* (10-10)-oriented BiSrNa surface in P-62m, thickness t = 21.6 Å: hybrid DFT (HSE06) mean nearest-neighbour (NN) spacing 3.273 Å, film thickness (nucleus to nucleus) 20.20 Å, smallest interatomic separation 3.118 Å
* In4CuAg in Fmmm: vdW-DF density of states within about 0.4 eV of the Fermi energy 0.361 states/eV per atom